{"formula": "FeMg2TeO6", "sg": "P1", "xc": "r²SCAN+U", "mean Bader basin volume (Mg) [Å³]": 4.7, "mean Bader basin volume (Fe) [Å³]": 9.8, "mean Bader basin volume (Te) [Å³]": 8.6, "mean Bader basin volume (O) [Å³]": 13.4}
{"formula": "K2O2", "sg": "Cmce", "xc": "r2SCAN", "gap slope with pressure [meV/GPa]": 106, "calculated gap slope with log volume [eV]": -3.94, "calculated least direct gap slope with log volume [eV]": -3.90, "hydrostatic bulk modulus [GPa]": 37.2}
{"formula": "TiSrGeO5", "sg": "P2_1/c", "xc": "r2SCAN", "mean Bader charge (Sr) [e]": 1.66, "mean Bader charge (Ti) [e]": 2.38, "mean Bader charge (Ge) [e]": 2.45, "mean Bader charge (O) [e]": -1.30}
{"formula": "Ir6RhMn", "sg": "P4/mmm", "xc": "r2SCAN", "volume [Å³/atom]": 14}
{"formula": "IrMo2Ti3", "sg": "Cmmm", "xc": "r2SCAN", "mean Bader basin volume (Ti) [Å³]": 9.8, "mean Bader basin volume (Mo) [Å³]": 19.8, "mean Bader basin volume (Ir) [Å³]": 22.9}
{"formula": "Rb2CrCl5·H2O", "sg": "Pnma", "xc": "r²SCAN+U", "field gradient Vzz (H) [×10²¹ V/m²]": 3.63, "field gradient's asymmetry (H)": 0.13, "quadrupole coupling size (H) [MHz]": 0.251, "highest NQR line (H) [MHz]": 0.197}
{"formula": "AgRhSrGe", "sg": "P4/nmm", "xc": "r2SCAN", "reflectance (450 nm) [%]": 42, "reflectance (550 nm) [%]": 48, "reflectance (633 nm) [%]": 56, "reflectance (650 nm) [%]": 57}
{"formula": "Au2RbCs3As2", "sg": "Pm", "xc": "r²SCAN+rVV10", "formation energy [eV/atom]": -0.6}
{"formula": "UCuRbSe3", "sg": "Cmcm", "xc": "HSE06", "calculated least direct gap [eV]": 2.22}
{"formula": "Al3Au3Sr", "sg": "Pmmn", "xc": "r2SCAN", "bulk modulus [GPa]": 94}
{"formula": "FeCuP2O7", "sg": "P1", "xc": "r²SCAN+U", "elastic constant (C24) [GPa]": -8.9, "elastic constant (C25) [GPa]": 7.8, "elastic constant (C26) [GPa]": 39.3, "elastic constant (C34) [GPa]": -3.1, "elastic constant (C35) [GPa]": 38.1, "elastic constant (C36) [GPa]": 19.6}
{"formula": "Ra2PdAmO6", "sg": "Fm-3m", "xc": "HSE06", "calculated band gap [eV]": 1.1}
{"formula": "BaPt3GeP", "sg": "Cmcm", "xc": "r2SCAN", "mean interband ε2 from 800 to 2500 nm": 14}
{"formula": "YSeF", "sg": "Cmcm", "xc": "r2SCAN", "bulk over shear modulus": 2.38, "longitudinal sound speed [km/s]": 4.43, "transverse sound speed [km/s]": 2.30, "mean sound speed [km/s]": 2.57, "Debye temperature [K]": 274, "minimum lattice thermal conductivity [W/(m K)]": 0.64}
{"formula": "Y3Mg2Pd2CuAl", "sg": "Amm2", "xc": "r2SCAN", "volume [Å³/atom]": 21}
{"formula": "BaLa4Al5", "sg": "P4/mmm", "xc": "r2SCAN", "interband ε2 (3 eV)": 9.7, "interband ε2 (5 eV)": 4.6}